DFT results

AgBaO2 [P4/mmm] was studied in DFT-r2SCAN, where its theoretical gap between filled and empty levels equals 0.000 eV.
Antimony replacing selenium (next to 1 Cu and 2 In) in AlIn4CuSe8 [P-42m] (1 in 16) was studied in DFT-PBEsol, where its theoretical gap between filled and empty levels equals 0.000 eV.
Molybdenum replacing silicon in SiC2N4 [Pn-3m] (1 in 8) was studied in HISS, where its theoretical gap between filled and empty levels equals 3.058 eV, its net spin moment of the cell equals 2 μB and its largest spin moment on one atom equals 1.037 μB.
Within DFT-PBEsol, N substituting for O in MgMnC2O6 [R-3] (1 in 18) is found to have a theoretical gap between filled and empty levels of 0.443 eV.
Within HSE12, phosphorus replacing arsenic (site 3 of 3) in ordered InAs0.875Sb0.125 [R3] (1 in 14) (remark: doubtful: the k-points may have missed a band edge, or a crossing of bands) is found to have a theoretical gap between filled and empty levels of 0.044 eV.
A neutral missing germanium atom (site 3 of 7) in Ge11Si [R3] (48-atom cell) was studied in DFT-HSE06, where its theoretical gap between filled and empty levels equals 0.000 eV.
Within DFT (LDA), silicon replacing gallium (site 3 of 8) in ordered GaSe0.625S0.375 [P3m1] (12.5% Si) is found to have a theoretical gap between filled and empty levels of 0.000 eV.
Within GFN1-xTB (tight binding), a neutral missing sulfur atom in tungsten sulfoselenide [P-6m2] (24-atom cell) (remark: doubtful: it relaxed to a cell whose proportions differ from the given one's by over 8%) is found to have a theoretical gap between filled and empty levels of 0.107 eV.
Palladium replacing lead in B1 lead telluride (1 in 16) was studied in DFT-PBEsol (remark: doubtful: the moment doesn't fit the electron count, so bands are partly filled on this k-mesh), where its theoretical gap between filled and empty levels equals 0.000 eV.
Within DFT-HSE06, a neutral Br vacancy (site 2 of 2) in K2ScTlBr6 [R3] (30-atom cell) is found to have a theoretical gap between filled and empty levels of 0.050 eV, a net spin moment of the cell of 1 μB and a largest spin moment on one atom of 0.545 μB.
Within PBEsol0, chromium replacing calcium in triclinic CaGe2O5 (1 in 4) is found to have a theoretical gap between filled and empty levels of 3.085 eV, a net spin moment of the cell of 4 μB and a largest spin moment on one atom of 3.329 μB.
Within DFT-HSE06, neutral arsenic on the indium site (site 2 of 4) in Ga2In2PAs3 [Pm] (32-atom cell) is found to have a theoretical gap between filled and empty levels of 0.000 eV.